[PET-OMat-S (machine-learned potential)] (110) tetragonal Cu2CoRuTi4 surface in P4mm, t_film = 10.8 Å: surface energy = 1.8 J/m²